Simulation summary

## bare monoclinic HfO2(-111), surface O atom (bonded to Hf, and to Cl of the adsorbate; 1.2 Å above the adsorbate-free surface's top heavy atom) beside reacted ClF3 (split into ClF (on O) and 2 × F (on Hf)), coverage 0.76 per nm²
HSE06 ΔSCF on r²SCAN+rVV10 geometries results
remark: its lab check passed, but had no case like this; other products may be lower; less sure, as electrons probably drifted into a level that the hole pulls down
O 1s XPS binding energy referred to the vacuum level of the surface before adsorption and calibrated to a single measured peak: 538.97 eV
ΔEB(O 1s) relative to the substrate line: 3.49 eV